Calculated properties

| formula | symmetry | case | functional | remark | E_surf [J m⁻²] |
|---|---|---|---|---|---|
| tetragonal La₃Zn₂Al | P4/mmm, #123 | (110) facet, d_slab = 10.4 Å | optB88-vdW | doubtful: it includes the strain energy of another functional's geometry | 0.9 |
| tetragonal HfTaSi | P4/nmm, #129 | (100) facet, d_slab = 9.5 Å | DFT-PBEsol | - | 2.7 |
| V3W | Fm-3m | (110) surface, 10.6 Å film | r²SCAN-L | doubtful: it includes the strain energy of another functional's geometry | 2.7 |
| rhombohedral SrAl | R-3m, #166 | (11-20) facet, d_slab = 6.7 Å | PET-OMAD-S (machine-learned potential) | - | 0.7 |
| tetragonal TaMo | P4/nmm, #129 | (100) facet, d_slab = 9.6 Å | EAM (force field) | - | 2.5 |
| rhombohedral Ta₂Nb₅ | R-3m, #166 | (0001) facet, d_slab = 19.9 Å | DFT-PBEsol | - | 2.9 |
| tetragonal CaMgYZn | P4mm, #99 | (110) facet, d_slab = 10.1 Å | DFT-HSE06 | doubtful: it includes the strain energy of another functional's geometry | 0.8 |
| rhombohedral Cd₄HgS₃Se₂ | R3m, #160 | (010) facet, d_slab = 4.2 Å | DFT-PBEsol | - | 0.3 |